{"formula": "4H-SiC", "sg": "P63mc", "case": "N on C's site next to a vacancy of Si, 4H polytype, charge -1, spin 1, on the hexagonal site of C and the quasi-cubic site of Si, about Cs symmetry, nucleus: C with 3 Si at 1.82 to 1.84 Å, with the most spin, mean of 2 alike", "xc": "hybrid DFT (HSE06)", "A(¹³C) principal value (smallest in magnitude) [MHz]": 35.7, "A(¹³C) principal value (second largest in magnitude) [MHz]": 36.4, "¹³C hyperfine tensor eigenvalue with the largest absolute value [MHz]": 108, "core-polarization correction to the ¹³C Fermi-contact hyperfine coupling [MHz]": -27.6}
{"formula": "cubic diamond (carbon)", "case": "interstitial H (Hᵢ), charge 0, spin 1/2, about D3d symmetry, nucleus: C with 4 C at 1.52 to 1.55 Å, 2.29 Å from the atom with the most spin, mean of 6 alike", "xc": "hybrid DFT (HSE06)", "A(¹³C) principal value (smallest in magnitude) [MHz]": 17.6, "A(¹³C) principal value (second largest in magnitude) [MHz]": 18.0, "¹³C hyperfine tensor eigenvalue with the largest absolute value [MHz]": 23.0, "core-polarization correction to the ¹³C Fermi-contact hyperfine coupling [MHz]": -0.99}
{"formula": "aluminum nitride", "case": "C-vacancy pair (C(N)–V(N)), charge +1, spin 1/2, about Cs symmetry, nucleus: C with 4 Al at 1.85 to 1.99 Å, part of the defect, 4.44 Å from the atom with the most spin", "xc": "hybrid DFT (HSE06)", "A(¹³C) principal value (smallest in magnitude) [MHz]": 7.60, "A(¹³C) principal value (second largest in magnitude) [MHz]": 7.90, "¹³C hyperfine tensor eigenvalue with the largest absolute value [MHz]": 41.9, "core-polarization correction to the ¹³C Fermi-contact hyperfine coupling [MHz]": -12.8}